Calculated properties

With B3LYP-D4/C-PCM, we obtain for aqueous Si(CH3)-O at a corner of the cage Si4O6, whose other corners bear H (before any attack on the bond shown by the dash) a length of the Si–O bond to the leaving group of 1.669 Å.

Calculations on an In atom (bonded to 6 O; 2.79 Å from the defect) at interstitial H (charge +1; as a hydroxyl; nearest metals Zn at 2.4 Å, In at 2.5 Å, In at 2.8 Å, Ga at 2.9 Å and Zn at 2.9 Å) in amorphous In-Ga-Zn oxide (In:Ga:Zn = 1:3:2) with r2SCAN meta-GGA (remark: not checked against measurements; a learned potential made the glass; without the cell's charged background, about 0.2 eV higher per unit of positive charge; with the core hole its sign may differ) yield an initial-state contribution to the In 1s binding energy shift from the average over In atoms in the defect-free film of 0.13 eV and an initial-state In 1s core-level binding energy shift relative to the same atom in the defect-free structure of 0.28 eV.

With r2SCAN on r2SCAN+rVV10 geometries, we obtain for the reaction Si-O + H2O → Si-OH + H-O of one molecule with one Si-O bond in a-Na2Si2O5 (mean over 3 typical bonds) (remark: the same calculation in r2SCAN+rVV10 missed its lab check on reaction energies; a learned potential made the glass; the search is unsure in glasses with a metal; at some sites the attacked bond doesn't fully break; at some sites it includes a lasting rearrangement of the glass) a reaction energy relative to the gas-phase molecule and the pristine glass (negative = exothermic) of 0.19 eV.

With DFT (PBEsol), we obtain for Cu_Ru at an edge ⟨a⟩ dislocation with a prismatic glide plane in Ru in P63/mmc, #194 (Burgers vector 1/3⟨11-20⟩, line along [0001], glide plane (1-100), one defect per 8.5 Å of line) a shortest interatomic distance to Cu in the bulk crystal of 2.63 Å and a Löwdin partial charge of Cu in bulk material of 0.60 e.